At the PBE level, PtNiGeSi in P21/m, no. 11 shows a density of states within about 0.2 eV of the Fermi energy of 0.363 states/eV per atom.
According to PBE, WIr in Pm-3m, no. 221 has a density of states within about 0.2 eV of the Fermi energy of 1.651 states/eV per atom and an average Fermi velocity of 4.349 10⁵ m/s.
According to PBE+SOC, ZrTiSi2 in P21/m, no. 11 has a density of states within about 0.2 eV of the Fermi energy of 0.306 states/eV per atom.
According to PBE, Mn3Sn in P63/mmc, no. 194 (remark: doubtful) has a density of states within about 0.2 eV of the Fermi energy of 0.779 states/eV per atom and a near-E_F spin polarization of -7.83 %.
According to r2SCAN, nickel in Fm-3m, no. 225 has a density of states within about 0.2 eV of the Fermi energy of 1.272 states/eV per atom, an average Fermi velocity of 3.453 10⁵ m/s, a near-E_F spin polarization of -77.54 %, a G_H of 107.6 GPa, a VRH-averaged elastic modulus E of 277.5 GPa and an elastic stiffness c11 of 310.6 GPa. Experiment gives it a shear modulus of 80 GPa, a Young's modulus of 205 GPa (bulk) and a C11 of 248.1 GPa (fcc, 298 K).
At the PW91 level, tantalum phosphide in P-62m, no. 189 shows a density of states within about 0.2 eV of the Fermi energy of 0.347 states/eV per atom.
At the PBEsol level, ThPd2Si2 in I4/mmm, no. 139 (biaxially strained by +0.8% in the (001) plane) shows a density of states within about 0.2 eV of the Fermi energy of 0.446 states/eV per atom, a strain energy E_s of 1.487 meV/atom and an average of the two in-plane principal stresses (tension taken as positive) of 1.561 GPa.
At the LDA (VWN) level, Li2PbNP in P4/mmm shows a density of states within about 0.2 eV of the Fermi energy of 0.536 states/eV per atom.
According to PBE, BaNi2PAs in P4mm, no. 99 (uniaxial strain ε = +1.6% along [110]) has a density of states within about 0.2 eV of the Fermi energy of 0.779 states/eV per atom, a near-E_F spin polarization of -41.78 %, a largest on-site spin moment of 0.200 μ_B, a strain energy E_s of 0.867 meV/atom and a uniaxial stress σ (positive in tension) of 0.932 GPa.
According to PBEsol, ScNbSiGe in Pmc21, no. 26 has a density of states within about 0.2 eV of the Fermi energy of 0.256 states/eV per atom.
At the LDA level, Ni3GaN in Pm-3m shows a density of states within about 0.2 eV of the Fermi energy of 0.361 states/eV per atom.
According to PBEsol, VGeGa in Fdd2, no. 43 (lattice parameters set to VGeSi values) has a density of states within about 0.2 eV of the Fermi energy of 0.419 states/eV per atom.
At the LDA level, AgCuNiSn in R3m, no. 160 (pressurized to 10 GPa) shows a density of states within about 0.2 eV of the Fermi energy of 0.397 states/eV per atom.
According to LDA, In2GaS3 in P-3m1 (remark: doubtful) has a density of states within about 0.2 eV of the Fermi energy of 0.367 states/eV per atom.
At the r2SCAN level, ZnPbS2 in P4mm, no. 99 shows a density of states within about 0.2 eV of the Fermi energy of 0.077 states/eV per atom.
At the optB88-vdW level, MoNi3Ge2Si2 in Pm, no. 6 shows a density of states within about 0.2 eV of the Fermi energy of 0.473 states/eV per atom.
According to WC, NiSc in Pm-3m, no. 221 (biaxially strained by +3% in the (001) plane) (remark: doubtful: the k-mesh, or the interpolation on it, may be too coarse) has a density of states within about 0.2 eV of the Fermi energy of 0.703 states/eV per atom.
According to PBE, MgSnO2 in P-6m2, no. 187 (lattice parameters set to MgZnO2 values) has a density of states within about 0.2 eV of the Fermi energy of 0.154 states/eV per atom and an average Fermi velocity of 4.286 10⁵ m/s.
According to PBEsol, Si2AlMo2N5 in R3m has a density of states within about 0.2 eV of the Fermi energy of 0.208 states/eV per atom.
According to r2SCAN, CoFe in R-3m, no. 166 has a density of states within about 0.2 eV of the Fermi energy of 0.767 states/eV per atom, an average Fermi velocity of 3.580 10⁵ m/s, a near-E_F spin polarization of -67.22 % and a largest on-site spin moment of 2.784 μ_B. Measurements on CoFe (ordered CsCl type, Pm-3m) find an ordered moment of 3.05 μB (for Fe, approximate).
At the PBE level, GdInPb in P63/mmc, no. 194 (lattice parameters set to GdAgPb values) (remark: doubtful) shows a density of states within about 0.2 eV of the Fermi energy of 0.934 states/eV per atom and a near-E_F spin polarization of -40.76 %.
According to RPBE, a 2D slab of HfSnSe2Te2 (in-plane strain: -1.5%, biaxial) has a density of states within about 0.2 eV of the Fermi energy of 0.255 states/eV per atom.
According to PBE, Cs2AgAsCl6 in P4/mmm, no. 123 (lattice parameters set to Cs2AgSbCl6 values) has a density of states within about 0.2 eV of the Fermi energy of 0.168 states/eV per atom.
At the PBEsol level, bcc tungsten shows a density of states within about 0.2 eV of the Fermi energy of 0.454 states/eV per atom, an average Fermi velocity of 8.297 10⁵ m/s, a G_H of 156.2 GPa, a VRH-averaged elastic modulus E of 404.1 GPa, an elastic stiffness c11 of 546.8 GPa and an elastic stiffness c12 of 215.4 GPa. Measurements on it find a shear modulus of 160.6 GPa (293 K), a Young's modulus of 410 GPa (bcc), a C11 of 523 GPa (single crystal, 293 K) and a C12 of 198 GPa (bcc).